Calculated properties

Compound  System  Theory  Remark  Result
aqueous Si-N scission with F⁻ as the etching species (Si(NH2)3-NHBH2 cluster for SiBN)  associative pathway, 3 additional explicit waters, etchant concentration 1 mol/L  PBE0-D3(BJ)/SMD//B3LYP-D4  this method missed its lab check  reactant-complex free energy at 25 °C, referenced to the free reactants 21.0 kJ mol⁻¹; G(TS1) − G(separated reactants) for Si–F formation at 25 °C 68.4 kJ mol⁻¹; Gibbs energy of the addition intermediate at 25 °C measured from the isolated reactants 39.3 kJ mol⁻¹; G_rel of transition state 2 (H transfer and Si–N bond rupture, 25 °C, zero at the isolated reactants) 109.0 kJ mol⁻¹; G(product complex) − G(separated reactants) at 25 °C -9.0 kJ mol⁻¹
the aqueous cleavage of the Si-O bond of Si(NH2)2(OH)-OSiH3 (a cluster model of silicon oxynitride) by acid hydrolysis with H3O⁺  3 further explicit waters, etchant at 1 mol/L, associative path  PBE0-D3(BJ)/SMD//B3LYP-D4  this method missed its lab check  reactant-complex free energy at 25 °C, referenced to the free reactants -19.3 kJ mol⁻¹; G(TS1) − G(separated reactants) for Si–O formation at 25 °C 6.1 kJ mol⁻¹; relative free energy ΔG of the adduct IM1 at 25 °C (separated reactants taken as zero) -13.7 kJ mol⁻¹; ΔG of the second intermediate vs. separated reactants (adduct, 25 °C) -4.2 kJ mol⁻¹; G_rel of the 3rd TS (2 H transfers, T = 25 °C, separated reactants as reference) -7.2 kJ mol⁻¹; ΔG(separated reactants → adduct IM3) at 25 °C -71.0 kJ mol⁻¹
aqueous cleavage of the Si-Si bond of Si(OH)-Si under the dimer of a nine-atom cage cut from Si(100) and capped with H (a cluster model of silicon) by HF  associative pathway, 3 additional explicit waters, etchant concentration 1 mol/L  LC-ωPBE-D3(BJ)/SMD//B3LYP-D4  this method missed its lab check  reactant-complex free energy at 25 °C, referenced to the free reactants 17.0 kJ mol⁻¹; relative free energy ΔG of the adduct IM1 at 25 °C (separated reactants taken as zero) 60.9 kJ mol⁻¹; ΔG(TS2, Si–Si cleavage) vs. separated reactants at 25 °C 93.8 kJ mol⁻¹; relative Gibbs energy ΔG of INT2 (bond cleaved, incoming group bound to the central atom, 25 °C, separated reactants as zero) 83.6 kJ mol⁻¹; G_rel of the 3rd TS (2 H transfers, T = 25 °C, separated reactants as reference) 80.2 kJ mol⁻¹; G(product complex) − G(separated reactants) at 25 °C -69.3 kJ mol⁻¹
the aqueous oxidation of the Si-H bond of Si(SiH3)(PH2)(OH)-H (a cluster model of silicon with phosphorus) by peracetic acid  3 further explicit waters, etchant at 1 mol/L, multistep oxidation  ωB97M-V/SMD//B3LYP-D4  this method missed its lab check  reactant-complex free energy at 25 °C, referenced to the free reactants 18.1 kJ mol⁻¹; Gibbs free energy of the first transition state (Si-O bond formation and 2 H transfers) relative to the separated reactants at 25 °C 79.2 kJ mol⁻¹; Gibbs energy of the addition intermediate at 25 °C measured from the isolated reactants 72.7 kJ mol⁻¹; TS2 free energy relative to the sum of the isolated reactants (H-O forms as Si-H and O-O break with H transfer, T = 25 °C) 117.3 kJ mol⁻¹; G(product complex) − G(separated reactants) at 25 °C -424.9 kJ mol⁻¹